Simulation summary

Q: What does r²SCAN give for BaLaY3Si3O13 [P-3]?
A: The bulk modulus K is 131 GPa.

Q: What does HSE06 give for SiTe [Fm-3m]?
A: The computed VBM–CBM gap is 0.00 eV.
Experimentally, SiTe (amorphous) has an optical gap of 1.24 eV (mobility edge to mobility edge transition, pump-probe reflectivity).

Q: What does r²SCAN give for LaLi₆As₃ [R3̄m] (temperature: 300)?
A: The phonon thermal conductivity κ_ph in the direction where it is highest, from the Boltzmann equation with r2SCAN at 300 K is 2.27 W/(m·K), the lattice contribution to the thermal conductivity at 300 K (directional average, single isotope per element, r2SCAN + BTE) is 2.14 W/(m·K), the 4ph scattering rate Γ_4ph normalised by the total rate for heat-carrying modes at 300 K (BTE with r2SCAN force constants) is 20.0 %, the MFP below which phonons contribute 50% of κ_lat at 300 K (r²SCAN, BTE) is 14.5 nm, the a-axis lattice thermal conductivity at 300 K (r2SCAN, phonon BTE) is 2.27 W/(m·K) and the κ_L along b at 300 K (r2SCAN, phonon BTE) is 2.27 W/(m·K).

Q: What does Boltzmann equation in r2SCAN+D4 give for W₂Si₃As₃Se₄ [P6̄] (temperature: 300)?
A: The directionally averaged lattice thermal conductivity κ_L at 300 K from the r2SCAN phonon BTE is 46.66 W/(m·K), the r2SCAN+vdW average phonon linewidth-to-frequency ratio at 300 K is 0.2 % and the coherence fraction κ_C/(κ_P + κ_C) at 300 K from r2SCAN BTE calculations is 0.86 %.

Task: estimate the r²SCAN result for Mo₃NaO₈ [Amm2].
Answer: reflectance difference between polarizations at 633 nm 41 points, imaginary part of the interband dielectric function averaged over 800–2500 nm 13.7, mean absorption cross section per unit volume of a small sphere in water at wavelengths from 700 to 1350 nm 9.6 μm² per μm³ and mean absorption cross section per unit volume of a small sphere in water at wavelengths from 400 to 700 nm 34.4 μm² per μm³

Task: estimate the r²SCAN result for the (130) surface of Ta8MoGa2Sn [Cccm].
Answer: specific surface energy 2.34 J/m^2

Task: estimate the r2SCAN+U result for the Mn₂Sb₂O₇(101̄3) surface [P3₁].
Answer: specific surface energy 1.24 J/m^2

Q: What does HSE06 give for Al₃Be₂BS₈ [P4̄]?
A: The computed smallest direct band-gap energy E_g,dir is 3.70 eV.